Simulation summary

Task: estimate the HSE06 result for an interfacial N dangling bond backed by two Si and one Ga, with H added, in Si3N4 on the polar faces of GaN (interface 1, GaN (0001) (Ga face)/amorphous Si3N4, d = 1.3 Å into the Si3N4) (remark: one site in one model).
Answer: total spin magnetisation in charge state 0 0.00 Bohr magnetons

Q: What does HSE06 give for substitutional lanthanum on the silicon site in the vicinity of the polar-face 4H-SiC/SiO2 interface (3.0 Å into the amorphous SiO2 from interface 2, the C face, (000-1), of 4H-SiC against SiO2, at a site bonded to 1 C + 3 O) (remark: one site in one model)?
A: The total spin magnetisation in charge state -1 is 0.00 Bohr magnetons, the distance from the La atom to its nearest bonded neighbor, O, in the -1 charge state is 2.115 angstrom and the q_IAO(La), charge state -1 is 1.20 e.

Task: estimate the HSE06 result for interstitial O near the a-La2O3/a-SiO2 interface (a-La2O3 side, 5.3 Å from interface 1, nearest neighbors 3 La and 1 O (q = +2), 4 La (q = -2)) (remark: one site in one model).
Answer: total spin magnetisation in charge state 0 0.00 Bohr magnetons, shortest bond length of the O atom, to O, charge state 0 1.446 angstrom and q_IAO(O), charge state 0 -0.40 e

Q: What does HSE06 give for (N_O + F) near the a-SiO2/a-InGaZnO4 interface (model 2) (1.5 Å from interface 1 on the amorphous InGaZnO4 side) (remark: one site in one model)?
A: The total spin magnetisation in charge state -2 is 0.00 Bohr magnetons.

Task: estimate the RPBE-D3(0) on r2SCAN+rVV10 geometries result for single F atom on free-standing 1L h-BN with a 21.8° 5–7 tilt grain boundary and N–N bonds (saddle-point configuration for permeation, upper denotes one of the optimized defect's two different faces) (remark: bonds of the sheet break open).
Answer: total spin magnetic moment 1 Bohr magnetons

Task: estimate the HSE06 result for an interstitial O atom near the interface of an Al2O3 layer on Ge(001) (0.1 Å into the amorphous Al2O3 from interface 2, the lower (001) face of Ge against Al2O3, bonded to 1 Al + 2 Ge at charge 0, bonded to 2 Ge at charge -2) (remark: one site in one model; its rebonding leaves an atom further out short of a bond; the defect moves or rebonds away from this site).
Answer: total spin magnetisation in charge state -2 0.00 Bohr magnetons, distance from the O atom to its nearest bonded neighbor, Ge, in the -2 charge state 1.734 angstrom and q_IAO(O), charge state -2 -0.78 e

Task: estimate the HSE06 result for H-decorated N_Si near the (001) Si–Si4O5N2 interface (located in Si, interface 1 at a distance of 3.9 Å) (remark: one site in one model).
Answer: total spin magnetisation in charge state 0 0.00 Bohr magnetons

Q: What does HSE06 give for an As vacancy near the interface of Al2O3 on As-terminated GaAs(001) (9.4 Å into the GaAs from interface 1, the upper As-terminated (001) face of GaAs against Al2O3, at a site bonded to 4 Ga) (remark: one site in one model)?
A: The total spin magnetisation in charge state +2 is 1 Bohr magnetons, the d(Ga–Ga), shortest across the vacancy in the +2 charge state is 4.28 angstrom and the maximum on-site spin moment from Hirshfeld partitioning, on Ga, charge state +2 is 0.21 Bohr magnetons.

Q: What does HSE06 give for an H atom in an interstitial position near the boundary between orthorhombic HfO2(100) and amorphous Al2O3 (3.5 Å from interface 1 in a-Al2O3, bonded to 1 O for q = +1 and to 2 Al for q = -1) (remark: one site in one model)?
A: The total spin magnetisation in charge state 0 is 1 Bohr magnetons, the q_IAO(H), charge state 0 is 0.04 e and the maximum on-site spin moment from Hirshfeld partitioning, on H, charge state 0 is 0.40 Bohr magnetons.

Task: estimate the HSE06 result for an interfacial As-vacancy–2H complex at the Al2O3/In0.5Ga0.5As(001) interface with As termination (1.1 Å inside the In0.5Ga0.5As from interface 1, where its top As-terminated (001) surface meets Al2O3) (remark: one site in one model; the passivant doesn't stay bonded at the defect; its depth differs with its charge).
Answer: total spin magnetisation in charge state +5 0.00 Bohr magnetons

Q: What does HSE06 give for an N-vacancy–2F complex near the interface of a SiO2 overlayer on the polar Al0.25Ga0.75N faces (interface 1: metal-face Al0.25Ga0.75N(0001)/SiO2, 1.3 Å into Al0.25Ga0.75N) (remark: one site in one model; the defect moves or rebonds away from this site)?
A: The total spin magnetisation in charge state +1 is 0.00 Bohr magnetons.

Q: What does HSE06 give for an O vacancy with added NH near the interface of Al2SiO5 on GaN(0001) (0.8 Å into the amorphous Al2SiO5 from interface 1, the Ga face, (0001), of GaN against Al2SiO5) (remark: one site in one model)?
A: The total spin magnetisation in charge state 0 is 0.00 Bohr magnetons.

Q: What does HSE06 give for a C vacancy near the interface of Al2O3 on 4H-SiC(0001) (4.0 Å into the 4H-SiC from interface 1, the Si face, (0001), of 4H-SiC against Al2O3, at a site bonded to 4 Si) (remark: one site in one model)?
A: The total spin magnetisation in charge state +2 is 0.00 Bohr magnetons and the d(Si–Si), shortest across the vacancy in the +2 charge state is 3.26 angstrom.

Q: What does HSE06 give for Ga_Al defect near the interface between amorphous Al2O3 and the amorphous In3GaZn2O8 beneath it (0.5 Å from interface 1 in a-Al2O3, coordinated by 4 O) (remark: one site in one model)?
A: The total spin magnetisation in charge state 0 is 0.00 Bohr magnetons, the distance from the Ga atom to its nearest bonded neighbor, O, in the 0 charge state is 1.813 angstrom and the q_IAO(Ga), charge state 0 is 1.14 e.

Q: What does HSE06 give for a Ga vacancy near the interface of SiO2 on the polar faces of GaN (5.9 Å into the GaN from interface 1, the Ga face, (0001), of GaN against SiO2, at a site bonded to 4 N) (remark: one site in one model; the defect moves or rebonds away from this site)?
A: The total spin magnetisation in charge state +4 is 1 Bohr magnetons, the d(N–N), shortest across the vacancy in the +4 charge state is 1.26 angstrom and the maximum on-site spin moment from Hirshfeld partitioning, on N, charge state +4 is 0.76 Bohr magnetons.

Task: estimate the HSE06 result for an interstitial O atom near the interface of Al2O3 with GaN(0001) (3.8 Angstrom into the amorphous Al2O3 layer from interface 1, the Ga-face (0001) GaN/Al2O3 interface, 0 state bonded to 2 Al + 1 O, -2 state bonded to 3 Al) (remark: one site in one model).
Answer: total spin magnetisation in charge state -2 0.00 Bohr magnetons, distance from the O atom to its nearest bonded neighbor, Al, in the -2 charge state 1.726 angstrom and q_IAO(O), charge state -2 -0.94 e

Task: estimate the HSE06 result for H-decorated S_Si near the (001) Si–SiO2 interface (located in Si, interface 1 at a distance of 4.0 Å) (remark: one site in one model).
Answer: total spin magnetisation in charge state -1 0.00 Bohr magnetons

Task: estimate the HSE06 result for an interfacial N dangling bond backed by two Si and one Ga, with F added, in Si3N4 on the polar faces of Al0.25Ga0.75N (a-Si3N4, 1.1 Å from interface 1 on metal-polar Al0.25Ga0.75N(0001)) (remark: one site in one model; the passivant also bonds to other atoms).
Answer: total spin magnetisation in charge state +2 0.00 Bohr magnetons, distance from the F atom to its nearest bonded neighbor, N, in the +2 charge state 1.414 angstrom and q_IAO(F), charge state +2 -0.17 e

Q: What does HSE06 give for a-Y2O3/a-SiO2 interface with a nearby oxygen vacancy (1.7 Å from interface 1 in a-Y2O3, coordinated by 4 Y) (remark: one site in one model)?
A: The total spin magnetisation in charge state +2 is 0.00 Bohr magnetons and the d(Y–Y), shortest across the vacancy in the +2 charge state is 3.79 angstrom.

Q: What does HSE06+D3(BJ) give for a near-interfacial H_i defect in the a-Al2O3/single-layer MoS2 heterostructure (5.7 Å from interface 2 in a-Al2O3, bonded to 1 O for q = +1 and to 2 Al for q = -1) (remark: one site in one model)?
A: The total spin magnetisation in charge state 0 is 1 Bohr magnetons, the distance from the H atom to its nearest bonded neighbor, Al, in the 0 charge state is 1.911 angstrom, the q_IAO(H), charge state 0 is 0.07 e and the maximum on-site spin moment from Hirshfeld partitioning, on H, charge state 0 is 0.46 Bohr magnetons.

Task: estimate the HSE06 result for interstitial O near the interface of ZrO2/SiO2 on Si(001) (2.4 Å into the amorphous SiO2 from interface 3, the second interface of SiO2 with ZrO2, bonded to 2 Si at charge 0, bonded to 2 Si at charge -2) (remark: one site in one model; the defect moves or rebonds away from this site).
Answer: total spin magnetisation in charge state -1 1 Bohr magnetons, distance from the O atom to its nearest bonded neighbor, Si, in the -1 charge state 1.588 angstrom, q_IAO(O), charge state -1 -0.93 e and maximum on-site spin moment from Hirshfeld partitioning, on O, charge state -1 0.51 Bohr magnetons

Q: What does HSE06 give for defect complex of Sn_In and F near the interface of amorphous HfO2 on amorphous In2O3 (6.6 Å from interface 1 on the amorphous In2O3 side) (remark: one site in one model; the passivant doesn't stay bonded at the defect)?
A: The total spin magnetisation in charge state +1 is 1 Bohr magnetons and the maximum on-site spin moment from Hirshfeld partitioning, on O, charge state +1 is 0.51 Bohr magnetons.

Q: What does rev-vdW-DF2 on r2SCAN+rVV10 geometries give for one Cl atom on free-standing graphene with a divacancy (at the transition state for permeation) (remark: bonds of the sheet break open)?
A: The total spin magnetic moment is 1 Bohr magnetons.

Task: estimate the HSE06 result for W-for-Si substitution near the SiO2/Si3N4 interface (1.2 Å from interface 2 in a-SiO2, coordinated by 1 N and 3 O) (remark: one site in one model).
Answer: total spin magnetisation in charge state 0 2 Bohr magnetons, distance from the W atom to its nearest bonded neighbor, N, in the 0 charge state 1.900 angstrom, q_IAO(W), charge state 0 1.55 e and maximum on-site spin moment from Hirshfeld partitioning, on W, charge state 0 1.58 Bohr magnetons